Computed values

[transition-state theory on r2SCAN+rVV10] amorphous Al2O3 with 7.2 OH/nm², reaction [C6H5O]* + MoO2Cl2 → Cl* + [C6H5O]MoO2Cl at a full inhibitor layer of phenol (bound by phenol + OH* → C6H5O* + H2O; 3.6 per nm²), surface cell area 1.11 nm², p = 10 Pa (remark: not checked against measurements; from a constrained structure, not a true saddle; one patch of a glass that a learned potential made; the products lie above the transition state; the slab has a lower form; with estimated vibrations): Arrhenius activation energy of the reaction from the adsorbed state at 400 °C = 0.66 eV, log10 of the attempt frequency for reaction from the adsorbed state in s⁻¹ at 400 °C = 11.4, log k (base 10, k in s⁻¹) for the surface reaction from the adsorbed state at 400 °C = 6.5, log10 of the reactive sticking coefficient at 400 °C = -6.6
[DD-RSH-CAM] anatase TiO2, point defect Ca_Ti: highest stable charge q = 2 e, minimum stable charge state = -2 e
[PBEsol] indium-doped wurtzite GaN (16.7% of cation sites), (0001) film, biaxial strain ε = -2%, one Ga40In8N48 quasirandom cell, no domain walls (remark: the same calculation in r2SCAN+rVV10 missed its lab check): d33,f (clamped film, out-of-plane) = 1.59 pm/V
[ωB97X-D3(BJ)] gaseous SnFCl3⁻, doublet, anion of: trichlorofluorotin: Hirshfeld atomic charge of Sn = 0.39 e, Hirshfeld atomic charge of F = -0.34 e, Hirshfeld atomic charge of each Cl = -0.35 e, Hirshfeld spin on Sn = 0.41, Hirshfeld spin on F = 0.02, Hirshfeld spin population per Cl atom = 0.20
[r2SCAN+rVV10] polar Pca2_1 ZrO2(001) slab between the (111) faces of two copper electrodes shorted together, 8 cation layers, mismatch taken up by straining the fcc Cu, abrupt interfaces, no domain walls, P = 0 taken at cubic fluorite (remark: not checked against measurements): lower principal epitaxial strain of the electrode on the film (tensile positive) = -4.4 %, major principal strain imposed on the electrode to fit the film (positive in tension) = 1.1 %
[HSE06 on r2SCAN geometries] a-In-Zn-O (cation ratio In:Zn = 1:3), In atom (neighbours O at 2.14, 2.15, 2.16, 2.18, 2.39 and 2.46 Å; H at 2.13 Å; nearest metal Zn at 2.99 Å; 2.13 Å from the defect) at interstitial H (charge 0; as H on metal; nearest metals Zn at 1.7 Å, Zn at 1.9 Å, In at 2.1 Å, In at 2.7 Å and Zn at 3.1 Å) (remark: a learned potential made the glass; the structure isn't a minimum in HSE06; this form is never the stable one in HSE06): atomic s spin population ρ_s in the PAW sphere = -0.006 electrons, spin-up minus spin-down p occupancy of the atom's PAW sphere = 0.002 electrons, d spin density integrated over the atom's PAW sphere = 0.008 electrons
[LC-ωPBE-D3(BJ)/SMD//B3LYP-D4] aqueous cleavage of the Ge-H bond of GeH(GeH3)2-H (a cluster model of germanium) by water (helped by NH3), direct reaction in 1 M etchant without forming an adduct, 3 extra explicit solvent waters (remark: this method missed its lab check; ωB97M-V's barriers for Ge and SiGe are far above those from measured etch rates): largest free energy barrier at 25 °C measured from the reactants or any preceding minimum = 147.0 kJ mol⁻¹, log10 of the Eyring rate constant per bond (s⁻¹) at 25 °C and 1 M etchant = -13.0
[LC-ωPBE-D3(BJ)/SMD//B3LYP-D4] wet-chemical scission of the organosilicate low-k model compound Si(OSiH3)3–CH3 at its Si–C bond by OH⁻ plus N(CH3)4⁺ in aqueous medium, with 3 extra water molecules treated explicitly, 1 mol L⁻¹ preassembled etchant, via an associative pathway (remark: this method missed its lab check; the change with temperature is unreliable): base-10 logarithm of the per-bond Eyring rate in s⁻¹ at 80 °C and a pre-associated etchant concentration of 1 mol L⁻¹ = -9.2
[ωB97M-V//ωB97X-D3(BJ)] dissociation of gaseous NbCl5(CO) into NbCl5 and CO (remark: not checked against measurements): BDE(0 K) = 0.30 eV
[r2SCAN] a-In-Zn-O (cation ratio In:Zn = 2:1), Zn atom (bonded to 4 O; 3.67 Å from the defect) at interstitial H (charge -1; as H on metal; nearest metals In at 1.9 Å, In at 1.9 Å, In at 3.0 Å, In at 3.1 Å and In at 3.4 Å) (remark: not checked against measurements; a learned potential made the glass; the structure isn't a minimum in HSE06; usually not the lowest form at this charge; without the cell's charged background, about 0.2 eV higher per unit of positive charge; with the core hole its sign may differ): initial-state chemical shift of the Zn 1s binding energy from its mean in the defect-free film = -0.18 eV, initial-state Zn 1s core-level shift (CLS) from the same atom's binding energy in the pristine structure = -0.05 eV
[DD-PBE0 on HSE06 geometries] diamond cubic Si, point defect Ti_Si, charge -1, spin 1/2, about D2d symmetry, nucleus: Si with 4 Si at 2.35 to 2.36 Å, 5.95 Å from the atom with the most spin, mean of 4 alike (remark: sensitive to the k-mesh; the isotropic part lacks core polarization): isotropic hyperfine constant a(²⁹Si) = 1.17 MHz, A_dip(²⁹Si) (A∥ = A_iso + 2A_dip) = 0.15 MHz
[r2SCAN+SOC + Boltzmann transport with a constant mean free path] Sr5Sn3 (I4/mcm), structure optimized with r2SCAN (remark: not checked against measurements; the structure isn't fully relaxed; its Fermi surface is small, so slight doping could change this greatly): orbital contribution to the transverse MR ratio (3-axis avg., B·λ = 100 T·nm) = 3.3 %, orbital contribution to the transverse MR ratio (3-axis avg., B·λ = 1000 T·nm) = 130 %, longitudinal Lorentz-force magnetoresistance Δρ/ρ_0 (three-axis mean, B × mean free path = 100 T nm) = 0.43 %, longitudinal Lorentz-force magnetoresistance Δρ/ρ_0 (three-axis mean, B × mean free path = 1000 T nm) = 5.0 %
[rev-vdW-DF2] Zr in place of one Si atom 1.5 Å below the Si-terminated CoSi2(111) surface: height of Zr relative to the top atomic plane of the clean surface = -1.16 Å, Zr offset from the lattice site = 0.30 Å, distance between Zr and the closest Co atom = 2.45 Å, distance between Zr and the closest Si atom = 2.66 Å, Bader charge of the zirconium atom = 1.35 e, maximum atomic displacement d_max in the host = 0.51 Å
[RPBE + dilute-defect thermodynamics] Hf2Si (I4/mcm), point defect v_Si (remark: the same calculation in r2SCAN missed its lab check on diffusion in compounds): apparent defect formation energy at 300 °C, stoichiometric composition = 2.45 eV, effective formation energy at 300 °C with 0.2 at.% excess Hf = 0.03 eV, effective formation energy at 300 °C with 0.2 at.% excess Si = 4.08 eV
[ωB97M(2)//PBE0-D3(BJ)] gas-phase reaction InCl2(OtBu) → InCl2(OH) + Me2C=CH2 (remark: not checked against measurements): ΔH(298 K) of reaction = 67.7 kJ mol⁻¹
[r2SCAN with semicore states] amorphous In-Ga-Zn oxide (In:Ga:Zn = 5:1:3), Ga atom (bonded to 5 O at 1.87 to 2.07 Å), defect-free, quenched sample 3 (remark: such values missed their lab check; a learned potential made the glass): C_Q(⁷¹Ga) = -11.8 MHz
[r2SCAN] wurtzite Al0.75Sc0.25N doped with Ca on 18.8% of cation sites and charge-compensated by vacancies on 6.25% of the N sites, zero pressure, one Al27Sc12Ca9N45 SQS: static k value perpendicular to the c-axis at fixed strain = 11.28, κ_33 (static, fixed strain) = 18.71
[HSE06 on r2SCAN+rVV10 geometries] layered hexagonal (held flat) AlN with Sc on 29.2% of the cation sites, stress-free, one quasi-random Al34Sc14N48 cell (remark: not checked against measurements): energy relative to the wurtzite phase = 94.8 meV per formula unit
[HSE06 ΔSCF on r2SCAN+rVV10 geometries] amorphous InGaZnO4 with 6.9 OH groups/nm², N atom (in C6H17N2OZr; bonded to 2 C and Zr, and to Ga of the surface) of the adsorbed product of the step O-Zr(NEtMe)3* + H2O → O-Zr(NEtMe)2(OH)* + HNEtMe (earlier: Zr(NEtMe)4 binds at O-H and loses NEtMe as HNEtMe), adsorbate coverage of 0.86 per nm² (remark: not checked against measurements; one small patch, and a learned potential made the glass; the surface is metastable, as it has a lower form; the product may have lower forms): N 1s binding energy shift relative to N bonded to 2 C and Zr in gas-phase TEMAZ = 0.95 eV
[r2SCAN] monoclinic Ga2O3, point defect Os_Ga, global-minimum configuration found for each charge state (remark: the supercell may bias an open shell's anisotropy; not checked against measurements): strain derivative of the defect formation energy, dE_f/dε, for biaxial tension in the (001) plane, q = +2, E_F at the VBM = -46 meV/%, formation energy strain slope, uniaxial tension ∥ [100], q = +2, E_F − E_VBM = 0 = 14 meV/%
[r2SCAN] a-Ga-Zn-O (cation ratio Ga:Zn = 2:1), Ga atom (neighbours O at 1.89, 1.91 and 1.93 Å; nearest metal Zn at 2.81 Å; 2.07 Å from the defect) with the most spin in its sphere at an O vacancy holding one H (charge 0; as H on metal; the missing O was bonded to 2 Ga and 1 Zn; nearest metals Ga at 1.7 Å, Ga at 2.1 Å, Zn at 2.2 Å, Ga at 3.1 Å and Ga at 3.3 Å) (remark: a learned potential made the glass; it may ionize in a larger cell; this form is never the stable one in HSE06): atomic s spin population ρ_s in the PAW sphere = 0.165 electrons, spin-up minus spin-down p occupancy of the atom's PAW sphere = 0.093 electrons, d spin density integrated over the atom's PAW sphere = 0.005 electrons
[HSE06-D3(BJ)//r2SCAN+rVV10] amorphous Si3N4, surface groups: 4.3 NH2/nm² + 4.3 NH/nm², reaction N-H* + Mo(NtBu)2(NMe2)2 → N-Mo(NtBu)2(NMe2)* + HNMe2 (Mo(NtBu)2(NMe2)2 = bis(tert-butylimido)bis(dimethylamido)molybdenum) at a full inhibitor layer of acetic acid (bound by AcOH + NH2* → C2H3O2* + NH3; 4.3 per nm²), less one molecule per cell,, in-plane cell area 1.16 nm² (remark: not checked against measurements; an unconfirmed saddle; its edge-sharing tetrahedra may be unusually reactive; one patch of a glass that a learned potential made; the slab has a lower form): transition-state level, with the zero of energy at the separated reactants = 0.62 eV, activation barrier from the adsorbed state = 1.65 eV, E_TS(inhibited) − E_TS(uninhibited), each at its best site = 1.12 eV
[r2SCAN] lutetium-doped wurtzite GaN (33.3% of cation sites), (0001) film, -3% epitaxial strain, one Ga32Lu16N48 SQS supercell (remark: not checked against measurements): square of the thickness-mode electromechanical coupling factor k_t = 2.2 %
[LDA] perovskite SrTiO3 with 1 Sr replaced by Mg in a supercell of 8 formula units, stress-free, space group Amm2, pseudocubic axes a ≤ b ≤ c (remark: not checked against measurements; the cell is polar, so this may be a frozen ferroelectric's response; omits the quantum motion that keeps real SrTiO3 non-polar; includes local shifts around the defects): ionic dipole moment per unit volume from formal charges = 26.9 μC/cm²